| formula | symmetry | system | functional | remark | surface energy γ [J m⁻²] |
|---|---|---|---|---|---|
| RuGaAl | Fdd2 | (113) surface | DFT (r2SCAN) | may be polar | 1.93 |
| (010)-oriented Ag2CdSnSe2S2 surface | Pc | - | r2SCAN+rVV10 | - | 0.35 |
| (11-20)-oriented Ba2Sr2MgCdMo2O12 surface | R-3 | - | r2SCAN+rVV10 | - | 1.24 |
| YMg3(AsO4)(SO4)3 | P-4m2 | (112) surface | DFT (r2SCAN) | - | 1.17 |
| Co5Al4Si | P4/mmm | (105) surface | DFT (r2SCAN) | - | 2.16 |
| NaGaSnP2 | R3m | (10-11) surface | r2SCAN+rVV10 | may be polar | 0.79 |
| BeSi4Te | P3m1 | (0001) surface | r2SCAN+rVV10 | may be polar | 1.16 |
| (031)-oriented Be8BCl3F16 surface | Imm2 | - | DFT (r2SCAN) | - | 0.45 |